First-principles data

MgAl₂S₄ (#63) by r²SCAN -> magnetic moment 0.00 μB/atom
Mo₃Te₃I (#148) by r²SCAN -> magnetic moment 0.00 μB/atom
Ag₂ZnSnS₄ (#7) by r2SCAN+rVV10 -> magnetic moment 0.00 μB/atom
2H-TaTe₂ (#194) by r2SCAN+rVV10 -> magnetic moment 0.00 μB/atom
TaBeB (#109) by r²SCAN -> magnetic moment 0.00 μB/atom
BeB₂ (#216) by HSE -> magnetic moment 0.00 μB/atom
Zr6TaN7 (R-3) by r²SCAN -> magnetic moment 0.00 μB/atom
LiTi₂N₃ (#63) by r²SCAN -> magnetic moment 0.00 μB/atom